Computed values

- InAg3Ba, (100) film, roughly 8 Å in thickness, outermost Ag sites occupied by Zn: DFT-PBEsol density of states N(E) averaged over approximately E_F ± 0.2 eV 0.742 states/eV per atom
- Zn3BeSe2S2 (Cmm2, No. 35): GLLB-SC effective mass of electrons 0.21 mₑ
- Ga5Cu (I4/mcm, No. 140), Ni-on-Cu substitution, substitution level 1/4: v2-sregTM density of states N(E) averaged over approximately E_F ± 0.4 eV 0.275 states/eV per atom
- Ga2Al4P3As3 (Pmm2), Sn substituting for Ga (next to 2 As and 2 P), 1 in 4: DFT-r2SCAN a-axis lattice constant 3.988 Å, b-axis lattice constant 3.957 Å, lattice parameter c 16.81 Å, mean dopant–neighbour distance over the 4 closest atoms 2.602 Å, volume change per atom 2.208 %